Computed values

ordered Mg0.5Hg0.5Se [#115], biaxially strained by +3.6% in the (001) plane | PET-OMat-S (machine-learned potential) | energy relative to the unstrained structure: 8.957 meV atom⁻¹ | mean in-plane stress (negative in compression): 1.376 GPa
TlSbTeO6 [#149], biaxially strained by +1% in the (0001) plane | r²SCAN | energy relative to the unstrained structure: 2.510 meV atom⁻¹ | mean in-plane stress (negative in compression): 2.390 GPa
rhombohedral MoS2, uniaxial [0001] strain of +1% | rev-vdW-DF2 | energy relative to the unstrained structure: 0.094 meV atom⁻¹ | stress along the uniaxial loading direction (positive for tension): 0.429 GPa
B2 CoTi [#221], biaxially strained by +3% in the (110) plane | LDA (remark: doubtful) | energy relative to the unstrained structure: 14.62 meV atom⁻¹ | mean in-plane stress (negative in compression): 6.347 GPa
cubic diamond (C), biaxially strained by +3% in the (110) plane | LCBOP (force field) | energy relative to the unstrained structure: 35.96 meV atom⁻¹ | mean in-plane stress (negative in compression): 31.62 GPa
ordered InAs0.25P0.75 [#221], uniaxial [110] strain of +1% | HSE06 | energy relative to the unstrained structure: 0.473 meV atom⁻¹ | stress along the uniaxial loading direction (positive for tension): 0.824 GPa
SbNTe [#14], biaxially strained by +2% in the (001) plane | rVV10 | energy relative to the unstrained structure: 0.573 meV atom⁻¹ | mean in-plane stress (negative in compression): 0.170 GPa
TiO2-II [#60], +1.8% [001]/[100] shear strain | rigid-ion Morse (force field) | energy relative to the unstrained structure: 1.405 meV atom⁻¹ | shear stress: 2.403 GPa
NbAlSr2O6 [#225], biaxially strained by -0.5% in the (110) plane | MACE-MPA-0 (machine-learned potential) | energy relative to the unstrained structure: 0.647 meV atom⁻¹ | mean in-plane stress (negative in compression): -1.714 GPa
ordered MgS0.2Se0.2Te0.6 [#160], uniaxial [0001] strain of +0.8% | LDA | energy relative to the unstrained structure: 0.341 meV atom⁻¹ | stress along the uniaxial loading direction (positive for tension): 0.484 GPa
Al6Cu2RhPt3 [#107], biaxially strained by +1% in the (001) plane | PET-OMat-S (machine-learned potential) | energy relative to the unstrained structure: 1.246 meV atom⁻¹ | mean in-plane stress (negative in compression): 1.417 GPa
ordered Ga0.75Al0.25As0.5Sb0.5 [#160], uniaxial [1-100] strain of +1% | PBEsol | energy relative to the unstrained structure: 0.532 meV atom⁻¹ | stress along the uniaxial loading direction (positive for tension): 0.727 GPa
monoclinic As2Se3, biaxially strained by +0.75% in the (010) plane | rVV10 | energy relative to the unstrained structure: 0.617 meV atom⁻¹ | mean in-plane stress (negative in compression): 0.501 GPa
ordered Sn0.5Si0.5O2 [#82], ε_biax = +4.5% in the (001) plane, all other strains zero | PBEsol | energy relative to the unstrained structure: 7.331 meV atom⁻¹ | mean in-plane stress (negative in compression): 1.708 GPa
PbTe [#194], uniaxial [11-20] strain of +0.8% | SevenNet-l3i5 (machine-learned potential) | energy relative to the unstrained structure: 0.237 meV atom⁻¹ | stress along the uniaxial loading direction (positive for tension): 0.269 GPa
delafossite AgAlO2 [R-3m], +0.8% biaxial strain in the (0001) plane | PET-MAD-S 1.6+D3(BJ) (machine-learned potential) | energy relative to the unstrained structure: 1.651 meV atom⁻¹ | mean in-plane stress (negative in compression): 2.970 GPa